Relaxed structures from a DFT study of Ru at the coincidence interface of Ir(111) with β-Si3N4(0001)

They can include metastable forms and reference structures, such as a clean host or a free molecule. Learned potentials proposed many of the starting structures, and made any amorphous part.

A periodic cell (Ir124N96RuSi72), relaxed in r2SCAN with the first 67 atoms held:
293
Lattice="13.5935 0 0 -6.7967 11.7723 0 -0.6622 -0.2067 22.9038" pbc="T T T"
Ir -0.175 1.789 1.442
Ir 5.171 1.795 1.435
Ir 10.735 1.868 1.389
Ir 0.954 4.197 1.37
Ir -2.969 6.338 1.383
Ir -3.002 11.196 1.44
Ir -0.253 11.193 1.434
Ir 9.219 4.051 1.47
Ir 7.773 6.46 1.53
Ir -0.32 6.565 1.455
Ir 2.485 6.605 1.521
Ir 5.256 11.116 1.526
Ir -1.621 4.132 1.635
Ir 3.691 4.161 1.587
Ir 6.486 4.155 1.584
Ir -4.312 8.729 1.578
Ir 1.13 8.877 1.57
Ir 3.842 8.855 1.643
Ir -5.702 11.151 1.582
Ir 2.544 11.29 1.57
Ir 2.469 1.737 1.694
Ir 7.839 1.787 1.68
Ir 5.148 6.513 1.658
Ir 6.515 8.815 1.656
Ir -1.596 8.893 1.679
Si 2.797 -0.15 20.997
N 4.523 0.003 20.964
N 11.264 1.145 21
N 2.027 1.412 20.97
N 6.979 1.462 20.963
Si 5.244 1.575 20.997
N 0.154 5.288 21.009
N 8.917 5.367 21.014
N -2.249 8.92 20.965
N 1.953 9.21 21.017
N 6.962 9.413 21.047
Si -1.275 10.36 20.984
Si -1.239 2.528 21.108
Si 9.57 3.732 21.108
N 4.636 4.958 21.062
Si -1.589 5.54 21.111
Si 5.614 6.447 21.135
Si 2.742 7.613 21.112
Si 5.185 9.518 21.121
N -2.284 3.933 21.216
N 4.514 7.858 21.194
N 8.872 -0.081 22.366
Si 10.645 0.282 22.378
Si 7.887 1.444 22.43
Si 1.595 2.211 22.436
N 4.719 2.359 22.413
N 2.426 3.825 22.381
Si 4.23 4.003 22.446
Si 1.222 5.179 22.379
Si 8.481 6.345 22.387
N 6.786 6.453 22.375
N 2.162 6.594 22.355
N -4.546 8.063 22.375
Si -2.733 8.147 22.429
Si -5.604 9.538 22.435
Si 1.342 10.043 22.408
N -0.333 10.408 22.403
N 4.593 10.528 22.363
N -4.419 10.777 22.409
N -0.151 2.511 22.5
N 9.013 2.805 22.5
N -2.12 6.487 22.5
Ir 11.98 1.027 3.638
Ir 1.071 5.694 3.635
Ir 9.273 5.688 3.649
Ir 3.862 0.972 3.742
Ir 6.496 0.973 3.744
Ir 5.145 3.346 3.749
Ir -4.333 10.394 3.742
Ir 1.106 10.446 3.74
Ir -1.626 10.467 3.741
Ir 1.07 0.991 3.801
Ir 9.277 1.035 3.808
Ir -0.262 3.345 3.79
Ir 2.426 3.343 3.831
Ir 7.901 3.368 3.789
Ir 10.619 3.366 3.812
Ir -1.617 5.698 3.787
Ir 3.774 5.712 3.784
Ir 6.527 5.683 3.783
Ir -2.972 8.034 3.81
Ir -0.251 8.048 3.773
Ir 7.903 8.031 3.772
Ir 2.437 8.077 3.772
Ir 5.17 8.065 3.831
Ir 6.55 10.42 3.807
Ir 3.836 10.458 3.761
Ir 7.904 0.227 5.939
Ir -0.281 0.205 6.017
Ir 2.434 0.212 5.977
Ir 5.164 0.219 5.992
Ir 10.63 0.205 5.986
Ir -1.627 2.547 5.978
Ir 1.078 2.558 6.009
Ir 3.809 2.558 5.98
Ir 6.543 2.569 5.973
Ir 9.26 2.59 6.007
Ir -2.995 4.938 5.986
Ir -0.247 4.919 5.973
Ir 2.449 4.933 5.97
Ir 5.151 4.908 5.975
Ir 7.882 4.943 5.991
Ir -4.366 7.269 5.957
Ir -1.612 7.261 5.959
Ir 1.123 7.278 5.977
Ir 3.798 7.283 6.012
Ir 6.525 7.275 6.029
Ir -5.705 9.624 5.992
Ir -2.995 9.626 5.957
Ir -0.267 9.634 5.95
Ir 2.456 9.64 5.97
Ir 5.185 9.63 6.035
Ir -0.251 6.493 8.141
Ir -1.627 8.826 8.122
Ir 1.087 8.842 8.143
Ir -2.987 11.181 8.132
Ir -0.193 11.253 8.143
Ir 2.471 1.758 8.232
Ir 5.188 1.787 8.178
Ir 7.911 1.798 8.188
Ir 10.642 1.801 8.221
Ir 1.092 4.149 8.2
Ir 3.794 4.136 8.182
Ir 6.536 4.137 8.184
Ir -1.61 4.151 8.159
Ir 9.261 4.161 8.225
Ir -3.052 6.54 8.2
Ir 5.155 6.476 8.188
Ir -4.363 8.831 8.229
Ir 3.801 8.838 8.193
Ru 6.514 8.847 8.242
Ir -5.721 11.21 8.223
Ir 2.477 11.204 8.15
Ir -0.276 1.757 8.257
Ir 2.418 6.489 8.344
Ir 7.896 6.529 8.261
Ir 5.173 11.162 8.324
Ir -1.675 5.831 10.25
Ir -1.494 10.417 10.171
Ir 9.29 0.997 10.328
Ir 2.449 3.338 10.336
Ir -0.29 8.035 10.294
Ir 5.071 7.99 10.329
Ir -4.34 10.453 10.348
Ir 3.92 0.913 10.396
Ir 6.71 0.98 10.44
Ir -0.238 3.266 10.415
Ir 5.211 3.287 10.409
Ir 7.942 3.361 10.419
Ir 10.679 3.424 10.419
Ir 6.528 5.689 10.388
Ir 1.159 10.387 10.357
Ir 11.897 0.939 10.483
Ir 1.165 1.053 10.497
Ir 3.808 5.554 10.478
Ir 9.211 5.803 10.502
Ir 7.836 8.107 10.479
Ir 6.575 10.408 10.486
Ir 0.965 5.627 10.567
Ir -2.935 8.206 10.576
Ir 2.309 7.999 10.664
Ir 3.789 10.352 10.666
N 2.166 9.659 11.967
Si 5.173 1.832 12.413
N 7.004 9.317 12.366
Si 5.243 9.521 12.447
Si -1.434 10.385 12.438
N 4.325 0.198 12.491
N 11.579 1.089 12.509
N 1.695 1.236 12.499
N 6.809 1.34 12.504
Si -1.175 2.576 12.498
Si 9.378 3.76 12.455
N -2.397 3.868 12.507
N 0.152 5.421 12.519
N 8.987 5.415 12.524
Si -1.572 5.522 12.499
Si 5.787 6.309 12.474
Si 3.228 6.9 12.508
N 4.781 7.82 12.475
N -2.336 8.899 12.487
Si -4.204 11.55 12.454
N 4.258 5.402 12.647
Si 1.546 10.221 13.643
N 9.073 0.049 13.683
N -0.245 10.328 13.745
Si 10.858 0.214 13.783
Si 7.954 1.42 13.776
Si 1.465 2.297 13.82
N 2.204 3.911 13.766
N -4.572 7.865 13.829
Si -2.821 8.016 13.848
Si -5.588 9.289 13.813
N 4.711 2.636 13.879
N 8.947 2.873 13.877
Si 3.914 4.187 13.886
Si 1.157 5.337 13.871
Si 8.387 6.249 13.877
N -2.096 6.41 13.905
N 2.239 6.745 13.909
N 4.752 10.358 13.883
N -4.57 10.687 13.909
N -0.237 2.617 13.951
N 6.636 6.322 13.953
N 2.005 9.316 15.14
N 4.519 0.017 15.21
Si -1.23 10.332 15.235
N 11.321 1.051 15.275
N 2.004 1.446 15.275
N 6.992 1.447 15.264
Si 5.232 1.66 15.263
Si -1.261 2.508 15.331
Si 9.519 3.74 15.304
N -2.312 3.928 15.298
N 4.488 5.002 15.334
N 0.183 5.391 15.325
N 8.834 5.365 15.327
Si -1.585 5.549 15.33
Si 5.558 6.41 15.334
Si 2.733 7.692 15.267
N 4.51 7.852 15.253
N -2.267 8.889 15.281
N 6.997 9.287 15.273
Si 5.242 9.473 15.301
Si -4.054 11.6 15.287
Si 1.532 10.16 16.637
N 9.045 0.007 16.668
Si 10.81 0.192 16.702
Si 7.994 1.44 16.693
Si 1.518 2.32 16.712
N 4.749 2.511 16.717
N 9.025 2.886 16.746
N 2.24 3.947 16.726
Si 1.198 5.391 16.734
Si 8.323 6.234 16.743
N 2.217 6.852 16.723
N -4.551 7.858 16.731
Si -2.785 8.044 16.719
Si -5.599 9.29 16.715
N -0.235 10.318 16.67
N 4.744 10.342 16.734
N -4.567 10.741 16.72
N -0.253 2.485 16.76
Si 4.006 4.127 16.753
N -2.06 6.422 16.764
N 6.551 6.406 16.767
N 4.516 0.007 18.115
N 11.32 1.044 18.149
N 2.007 1.448 18.147
N 7.009 1.457 18.138
Si 5.236 1.63 18.143
N -2.265 8.894 18.147
N 2.013 9.296 18.108
Si -1.232 10.344 18.119
Si -4.05 11.596 18.147
Si -1.245 2.493 18.197
Si 9.541 3.745 18.189
N -2.287 3.93 18.217
N 4.527 4.98 18.191
N 0.205 5.396 18.172
N 8.801 5.359 18.177
Si -1.565 5.553 18.2
Si 5.558 6.43 18.208
Si 2.746 7.677 18.171
N 4.511 7.859 18.197
N 6.997 9.316 18.163
Si 5.227 9.481 18.186
N 9.05 0.001 19.613
Si 10.815 0.195 19.585
Si 8.011 1.447 19.57
Si 1.52 2.319 19.582
N -0.253 2.482 19.639
N 4.747 2.496 19.581
N 9.039 2.897 19.635
N 2.253 3.944 19.645
Si 4.035 4.119 19.625
Si 1.201 5.38 19.598
Si 8.32 6.231 19.605
N -2.048 6.416 19.641
N 6.56 6.431 19.635
N 2.248 6.809 19.607
N -4.559 7.86 19.637
Si -2.785 8.034 19.579
Si -5.606 9.313 19.606
Si 1.522 10.143 19.565
N -0.237 10.332 19.555
N 4.727 10.346 19.617
N -4.554 10.738 19.58

A periodic cell (Ir124N96RuSi72), relaxed in r2SCAN with the first 67 atoms held:
293
Lattice="13.5935 0 0 -6.7967 11.7723 0 -0.6622 -0.2067 22.9038" pbc="T T T"
Ir -0.175 1.789 1.442
Ir 5.171 1.795 1.435
Ir 10.735 1.868 1.389
Ir 0.954 4.197 1.37
Ir -2.969 6.338 1.383
Ir -3.002 11.196 1.44
Ir -0.253 11.193 1.434
Ir 9.219 4.051 1.47
Ir 7.773 6.46 1.53
Ir -0.32 6.565 1.455
Ir 2.485 6.605 1.521
Ir 5.256 11.116 1.526
Ir -1.621 4.132 1.635
Ir 3.691 4.161 1.587
Ir 6.486 4.155 1.584
Ir -4.312 8.729 1.578
Ir 1.13 8.877 1.57
Ir 3.842 8.855 1.643
Ir -5.702 11.151 1.582
Ir 2.544 11.29 1.57
Ir 2.469 1.737 1.694
Ir 7.839 1.787 1.68
Ir 5.148 6.513 1.658
Ir 6.515 8.815 1.656
Ir -1.596 8.893 1.679
Si 2.797 -0.15 20.997
N 4.523 0.003 20.964
N 11.264 1.145 21
N 2.027 1.412 20.97
N 6.979 1.462 20.963
Si 5.244 1.575 20.997
N 0.154 5.288 21.009
N 8.917 5.367 21.014
N -2.249 8.92 20.965
N 1.953 9.21 21.017
N 6.962 9.413 21.047
Si -1.275 10.36 20.984
Si -1.239 2.528 21.108
Si 9.57 3.732 21.108
N 4.636 4.958 21.062
Si -1.589 5.54 21.111
Si 5.614 6.447 21.135
Si 2.742 7.613 21.112
Si 5.185 9.518 21.121
N -2.284 3.933 21.216
N 4.514 7.858 21.194
N 8.872 -0.081 22.366
Si 10.645 0.282 22.378
Si 7.887 1.444 22.43
Si 1.595 2.211 22.436
N 4.719 2.359 22.413
N 2.426 3.825 22.381
Si 4.23 4.003 22.446
Si 1.222 5.179 22.379
Si 8.481 6.345 22.387
N 6.786 6.453 22.375
N 2.162 6.594 22.355
N -4.546 8.063 22.375
Si -2.733 8.147 22.429
Si -5.604 9.538 22.435
Si 1.342 10.043 22.408
N -0.333 10.408 22.403
N 4.593 10.528 22.363
N -4.419 10.777 22.409
N -0.151 2.511 22.5
N 9.013 2.805 22.5
N -2.12 6.487 22.5
Ir 11.98 1.026 3.635
Ir 1.074 5.695 3.631
Ir 9.271 5.689 3.645
Ir 3.863 0.972 3.742
Ir 6.496 0.973 3.745
Ir 5.146 3.346 3.748
Ir -4.333 10.394 3.744
Ir 1.107 10.446 3.74
Ir -1.625 10.467 3.74
Ir 1.07 0.993 3.801
Ir 9.279 1.037 3.81
Ir -0.263 3.346 3.792
Ir 2.425 3.343 3.831
Ir 7.904 3.369 3.789
Ir 10.621 3.367 3.814
Ir -1.616 5.696 3.789
Ir 3.773 5.711 3.784
Ir 6.528 5.687 3.79
Ir -2.971 8.033 3.81
Ir -0.252 8.047 3.774
Ir 7.906 8.029 3.77
Ir 2.436 8.076 3.772
Ir 5.169 8.064 3.827
Ir 6.55 10.423 3.805
Ir 3.84 10.456 3.765
Ir 7.904 0.228 5.939
Ir -0.281 0.208 6.016
Ir 2.435 0.213 5.976
Ir 5.165 0.22 5.992
Ir 10.631 0.208 5.987
Ir -1.626 2.558 5.99
Ir 1.078 2.559 6.011
Ir 3.809 2.559 5.979
Ir 6.545 2.568 5.973
Ir 9.264 2.59 6.01
Ir -2.983 4.931 5.999
Ir -0.255 4.914 5.982
Ir 2.446 4.932 5.97
Ir 5.15 4.905 5.972
Ir 7.886 4.94 5.992
Ir -4.361 7.265 5.955
Ir -1.611 7.259 5.96
Ir 1.121 7.276 5.978
Ir 3.796 7.281 6.011
Ir 6.527 7.267 6.018
Ir -5.698 9.627 5.98
Ir -2.993 9.626 5.956
Ir -0.266 9.633 5.952
Ir 2.455 9.64 5.967
Ir 5.18 9.634 6.025
Ir -0.257 6.484 8.144
Ir -1.63 8.824 8.123
Ir 1.092 8.847 8.143
Ir -2.985 11.181 8.132
Ir 2.473 11.202 8.15
Ir -0.194 11.254 8.143
Ir 2.469 1.756 8.232
Ir 5.187 1.787 8.178
Ir 7.913 1.799 8.19
Ir 10.648 1.808 8.226
Ru -1.608 4.149 8.162
Ir 1.081 4.148 8.202
Ir 3.8 4.138 8.181
Ir 6.534 4.134 8.185
Ir 9.271 4.163 8.227
Ir -3.045 6.53 8.197
Ir 5.15 6.465 8.186
Ir -4.354 8.832 8.23
Ir 3.789 8.838 8.194
Ir 6.514 8.845 8.228
Ir -5.714 11.216 8.223
Ir -0.281 1.771 8.255
Ir 2.414 6.487 8.344
Ir 7.904 6.52 8.262
Ir 5.17 11.174 8.325
Ir -1.673 5.828 10.247
Ir -1.492 10.418 10.172
Ir 9.29 0.996 10.327
Ir 2.452 3.338 10.333
Ir -0.29 8.035 10.292
Ir 5.073 7.991 10.334
Ir -4.34 10.456 10.349
Ir 3.922 0.914 10.397
Ir 6.711 0.981 10.441
Ir -0.238 3.272 10.412
Ir 5.212 3.286 10.411
Ir 7.946 3.361 10.422
Ir 10.684 3.425 10.408
Ir 6.529 5.687 10.387
Ir 1.157 10.388 10.359
Ir 11.897 0.942 10.485
Ir 1.167 1.055 10.494
Ir 3.808 5.554 10.477
Ir 9.213 5.806 10.505
Ir 7.842 8.11 10.49
Ir 6.576 10.422 10.501
Ir 0.964 5.627 10.565
Ir -2.934 8.208 10.575
Ir 2.308 7.999 10.662
Ir 3.788 10.354 10.665
N 2.165 9.658 11.967
Si 5.172 1.831 12.414
N 7.01 9.31 12.363
Si 5.245 9.522 12.443
Si -1.435 10.385 12.439
N 4.323 0.198 12.491
N 11.573 1.09 12.509
N 1.694 1.238 12.498
N 6.807 1.337 12.505
Si -1.182 2.577 12.497
Si 9.369 3.76 12.453
N -2.405 3.865 12.501
N 0.147 5.415 12.519
N 8.989 5.417 12.526
Si -1.577 5.516 12.498
Si 5.788 6.308 12.472
Si 3.226 6.898 12.507
N 4.78 7.82 12.469
N -2.336 8.898 12.487
Si -4.206 11.552 12.454
N 4.257 5.403 12.648
Si 1.545 10.22 13.643
N 9.072 0.047 13.684
N -0.247 10.327 13.745
Si 10.857 0.212 13.783
Si 7.952 1.419 13.777
Si 1.462 2.298 13.819
N 2.202 3.911 13.766
N -4.571 7.865 13.832
Si -2.82 8.015 13.848
Si -5.586 9.287 13.814
N -0.24 2.617 13.949
N 4.71 2.636 13.88
N 8.944 2.873 13.878
Si 3.913 4.187 13.886
Si 1.154 5.336 13.87
Si 8.387 6.25 13.878
N -2.097 6.408 13.904
N 2.236 6.744 13.907
N 4.755 10.357 13.881
N -4.571 10.688 13.909
N 6.635 6.322 13.953
N 2.004 9.315 15.14
N 4.518 0.016 15.211
Si -1.23 10.331 15.236
N 11.32 1.05 15.274
N 2.002 1.446 15.275
N 6.991 1.445 15.265
Si 5.231 1.66 15.264
Si -1.263 2.507 15.33
Si 9.517 3.74 15.304
N -2.314 3.927 15.297
N 4.487 5.002 15.334
N 0.182 5.39 15.325
N 8.833 5.365 15.328
Si -1.586 5.548 15.329
Si 5.558 6.41 15.333
Si 2.731 7.691 15.266
N 4.509 7.851 15.25
N -2.267 8.888 15.282
N 6.997 9.286 15.273
Si 5.242 9.473 15.3
Si -4.055 11.601 15.287
Si 1.532 10.16 16.637
N 9.044 0.006 16.669
Si 10.809 0.191 16.702
Si 7.994 1.44 16.693
Si 1.517 2.319 16.712
N 4.749 2.511 16.718
N 9.024 2.885 16.746
N 2.239 3.946 16.726
Si 1.197 5.39 16.733
Si 8.323 6.234 16.743
N 2.216 6.851 16.722
N -4.552 7.857 16.731
Si -2.786 8.043 16.719
Si -5.599 9.289 16.716
N -0.235 10.318 16.67
N 4.744 10.341 16.733
N -4.568 10.741 16.72
N -0.254 2.485 16.759
Si 4.005 4.126 16.753
N -2.06 6.421 16.763
N 6.55 6.406 16.767
N 4.516 0.007 18.115
N 11.32 1.044 18.149
N 2.006 1.447 18.147
N 7.009 1.457 18.138
Si 5.236 1.63 18.143
N -2.265 8.893 18.147
N 2.013 9.295 18.108
Si -1.232 10.343 18.119
Si -4.051 11.595 18.147
Si -1.245 2.493 18.196
Si 9.54 3.745 18.189
N -2.287 3.93 18.217
N 4.527 4.98 18.191
N 0.204 5.396 18.172
N 8.801 5.359 18.177
Si -1.565 5.553 18.2
Si 5.558 6.429 18.208
Si 2.745 7.676 18.17
N 4.51 7.859 18.196
N 6.997 9.316 18.163
Si 5.226 9.481 18.185
N 9.05 0.001 19.613
Si 10.815 0.195 19.585
Si 8.011 1.447 19.571
Si 1.519 2.319 19.582
N -0.253 2.482 19.638
N 4.747 2.496 19.581
N 9.039 2.897 19.635
N 2.253 3.944 19.645
Si 4.035 4.119 19.625
Si 1.201 5.38 19.598
Si 8.32 6.231 19.605
N -2.048 6.415 19.641
N 6.56 6.431 19.635
N 2.248 6.809 19.607
N -4.559 7.86 19.637
Si -2.785 8.034 19.579
Si -5.606 9.313 19.606
Si 1.522 10.143 19.565
N -0.237 10.332 19.555
N 4.727 10.345 19.617
N -4.554 10.738 19.58

A periodic cell (Ir124N96RuSi72), relaxed in r2SCAN with the first 67 atoms held:
293
Lattice="13.5935 0 0 -6.7967 11.7723 0 -0.6622 -0.2067 22.9038" pbc="T T T"
Ir -0.175 1.789 1.442
Ir 5.171 1.795 1.435
Ir 10.735 1.868 1.389
Ir 0.954 4.197 1.37
Ir -2.969 6.338 1.383
Ir -3.002 11.196 1.44
Ir -0.253 11.193 1.434
Ir 9.219 4.051 1.47
Ir 7.773 6.46 1.53
Ir -0.32 6.565 1.455
Ir 2.485 6.605 1.521
Ir 5.256 11.116 1.526
Ir -1.621 4.132 1.635
Ir 3.691 4.161 1.587
Ir 6.486 4.155 1.584
Ir -4.312 8.729 1.578
Ir 1.13 8.877 1.57
Ir 3.842 8.855 1.643
Ir -5.702 11.151 1.582
Ir 2.544 11.29 1.57
Ir 2.469 1.737 1.694
Ir 7.839 1.787 1.68
Ir 5.148 6.513 1.658
Ir 6.515 8.815 1.656
Ir -1.596 8.893 1.679
Si 2.797 -0.15 20.997
N 4.523 0.003 20.964
N 11.264 1.145 21
N 2.027 1.412 20.97
N 6.979 1.462 20.963
Si 5.244 1.575 20.997
N 0.154 5.288 21.009
N 8.917 5.367 21.014
N -2.249 8.92 20.965
N 1.953 9.21 21.017
N 6.962 9.413 21.047
Si -1.275 10.36 20.984
Si -1.239 2.528 21.108
Si 9.57 3.732 21.108
N 4.636 4.958 21.062
Si -1.589 5.54 21.111
Si 5.614 6.447 21.135
Si 2.742 7.613 21.112
Si 5.185 9.518 21.121
N -2.284 3.933 21.216
N 4.514 7.858 21.194
N 8.872 -0.081 22.366
Si 10.645 0.282 22.378
Si 7.887 1.444 22.43
Si 1.595 2.211 22.436
N 4.719 2.359 22.413
N 2.426 3.825 22.381
Si 4.23 4.003 22.446
Si 1.222 5.179 22.379
Si 8.481 6.345 22.387
N 6.786 6.453 22.375
N 2.162 6.594 22.355
N -4.546 8.063 22.375
Si -2.733 8.147 22.429
Si -5.604 9.538 22.435
Si 1.342 10.043 22.408
N -0.333 10.408 22.403
N 4.593 10.528 22.363
N -4.419 10.777 22.409
N -0.151 2.511 22.5
N 9.013 2.805 22.5
N -2.12 6.487 22.5
Ir 11.981 1.028 3.638
Ir 1.069 5.696 3.63
Ir 9.275 5.688 3.648
Ir 3.864 0.969 3.738
Ir 6.496 0.973 3.745
Ir -4.332 10.394 3.745
Ir 1.107 10.445 3.74
Ir -1.624 10.466 3.741
Ir 1.072 0.992 3.801
Ir 9.278 1.035 3.809
Ir -0.259 3.345 3.79
Ir 2.428 3.345 3.834
Ir 5.144 3.346 3.751
Ir 7.902 3.369 3.789
Ir 10.621 3.366 3.811
Ir -1.615 5.698 3.788
Ir 3.772 5.709 3.786
Ir 6.53 5.688 3.786
Ir -2.97 8.034 3.81
Ir -0.251 8.048 3.773
Ir 7.907 8.03 3.769
Ir 2.437 8.075 3.772
Ir 5.169 8.063 3.828
Ir 6.551 10.422 3.804
Ir 3.84 10.456 3.765
Ir 7.904 0.227 5.939
Ir -0.279 0.207 6.016
Ir 2.438 0.214 5.975
Ir 5.165 0.221 5.991
Ir 10.631 0.206 5.986
Ir -1.625 2.548 5.977
Ir 1.081 2.557 6.011
Ir 3.809 2.566 5.992
Ir 6.543 2.567 5.973
Ir 9.262 2.59 6.007
Ir -2.992 4.937 5.984
Ir -0.242 4.918 5.971
Ir 2.461 4.926 5.991
Ir 5.15 4.901 5.978
Ir 7.883 4.94 5.991
Ir -4.363 7.267 5.956
Ir -1.609 7.26 5.959
Ir 1.124 7.275 5.975
Ir 3.799 7.279 6.013
Ir 6.525 7.266 6.02
Ir -5.696 9.627 5.98
Ir -2.992 9.627 5.957
Ir -0.266 9.633 5.951
Ir 2.456 9.639 5.968
Ir 5.182 9.633 6.025
Ir -0.248 6.491 8.14
Ir -1.628 8.825 8.122
Ir 1.091 8.843 8.142
Ir -2.983 11.184 8.133
Ir -0.191 11.248 8.143
Ir 2.475 1.762 8.233
Ir 5.184 1.794 8.178
Ir 7.91 1.798 8.187
Ir 10.645 1.797 8.222
Ir 1.103 4.147 8.201
Ru 3.794 4.135 8.187
Ir 6.528 4.133 8.181
Ir -1.611 4.15 8.158
Ir 9.266 4.163 8.224
Ir -3.049 6.537 8.199
Ir 5.143 6.454 8.188
Ir -4.351 8.829 8.23
Ir 3.79 8.836 8.194
Ir 6.517 8.848 8.23
Ir -5.717 11.216 8.224
Ir 2.475 11.204 8.15
Ir -0.273 1.76 8.256
Ir 2.422 6.478 8.342
Ir 7.9 6.521 8.26
Ir 5.17 11.17 8.326
Ir -1.671 5.829 10.249
Ir -1.492 10.417 10.172
Ir 9.289 0.997 10.327
Ir 2.458 3.339 10.332
Ir -0.287 8.034 10.293
Ir 5.076 7.991 10.333
Ir -4.338 10.456 10.347
Ir 3.925 0.916 10.4
Ir 6.709 0.983 10.437
Ir -0.238 3.268 10.414
Ir 5.212 3.293 10.4
Ir 7.945 3.361 10.415
Ir 10.68 3.424 10.419
Ir 6.529 5.684 10.387
Ir 1.159 10.388 10.358
Ir 11.897 0.939 10.485
Ir 1.168 1.055 10.497
Ir 3.81 5.56 10.46
Ir 9.21 5.804 10.502
Ir 7.841 8.109 10.491
Ir 6.577 10.422 10.503
Ir 0.971 5.624 10.57
Ir -2.934 8.207 10.578
Ir 2.311 7.996 10.661
Ir 3.788 10.352 10.666
N 2.166 9.658 11.967
Si 5.167 1.823 12.415
N 7.01 9.309 12.364
Si 5.245 9.52 12.444
Si -1.433 10.382 12.439
N 4.324 0.193 12.494
N 11.578 1.091 12.51
N 1.699 1.238 12.498
N 6.807 1.346 12.502
Si -1.173 2.577 12.498
Si 9.38 3.76 12.455
N -2.395 3.868 12.507
N 0.153 5.42 12.519
N 8.989 5.414 12.525
Si -1.57 5.522 12.498
Si 5.787 6.306 12.471
Si 3.227 6.897 12.507
N 4.781 7.819 12.469
N -2.336 8.897 12.488
Si -4.206 11.549 12.454
N 4.256 5.401 12.644
Si 1.547 10.22 13.642
N 9.072 0.049 13.682
N -0.245 10.328 13.745
Si 10.859 0.213 13.782
Si 7.953 1.421 13.775
Si 1.466 2.297 13.82
N 2.204 3.911 13.767
N -4.571 7.863 13.832
Si -2.82 8.014 13.849
Si -5.586 9.286 13.815
N 4.709 2.635 13.877
N 8.948 2.872 13.877
Si 3.913 4.188 13.885
Si 1.157 5.336 13.871
Si 8.387 6.248 13.877
N -2.094 6.409 13.905
N 2.239 6.744 13.909
N 4.755 10.357 13.881
N -4.571 10.687 13.91
N -0.236 2.617 13.952
N 6.636 6.32 13.951
N 2.006 9.315 15.14
N 4.519 0.016 15.211
Si -1.229 10.331 15.235
N 11.321 1.05 15.274
N 2.004 1.446 15.276
N 6.992 1.447 15.263
Si 5.232 1.66 15.263
Si -1.261 2.507 15.331
Si 9.519 3.74 15.304
N -2.312 3.927 15.298
N 4.488 5.001 15.333
N 0.183 5.39 15.325
N 8.834 5.364 15.327
Si -1.585 5.548 15.33
Si 5.559 6.409 15.332
Si 2.733 7.691 15.267
N 4.511 7.851 15.251
N -2.266 8.888 15.282
N 6.998 9.285 15.273
Si 5.242 9.473 15.3
Si -4.054 11.6 15.287
Si 1.533 10.16 16.637
N 9.045 0.007 16.668
Si 10.81 0.191 16.702
Si 7.994 1.44 16.692
Si 1.518 2.319 16.713
N 4.75 2.511 16.717
N 9.025 2.885 16.746
N 2.24 3.946 16.726
Si 1.198 5.39 16.734
Si 8.324 6.233 16.743
N 2.217 6.851 16.723
N -4.551 7.857 16.731
Si -2.785 8.043 16.719
Si -5.598 9.289 16.716
N -0.234 10.318 16.67
N 4.745 10.341 16.733
N -4.567 10.741 16.721
N -0.252 2.485 16.76
Si 4.006 4.126 16.752
N -2.059 6.422 16.764
N 6.551 6.406 16.766
N 4.516 0.007 18.114
N 11.32 1.044 18.149
N 2.007 1.447 18.148
N 7.009 1.457 18.137
Si 5.236 1.63 18.143
N -2.265 8.894 18.147
N 2.013 9.295 18.108
Si -1.231 10.343 18.119
Si -4.05 11.595 18.147
Si -1.245 2.492 18.197
Si 9.541 3.745 18.189
N -2.286 3.93 18.217
N 4.527 4.98 18.191
N 0.205 5.396 18.172
N 8.801 5.358 18.177
Si -1.565 5.553 18.2
Si 5.558 6.429 18.208
Si 2.746 7.677 18.17
N 4.511 7.859 18.196
N 6.997 9.316 18.163
Si 5.227 9.481 18.185
N 9.05 0.001 19.613
Si 10.815 0.195 19.585
Si 8.011 1.447 19.57
Si 1.519 2.319 19.583
N -0.253 2.482 19.639
N 4.747 2.496 19.581
N 9.039 2.897 19.635
N 2.253 3.944 19.645
Si 4.036 4.119 19.625
Si 1.201 5.38 19.599
Si 8.32 6.231 19.605
N -2.048 6.416 19.641
N 6.56 6.431 19.635
N 2.248 6.809 19.607
N -4.559 7.859 19.637
Si -2.785 8.034 19.579
Si -5.606 9.312 19.606
Si 1.522 10.143 19.565
N -0.237 10.332 19.555
N 4.727 10.346 19.617
N -4.554 10.738 19.58
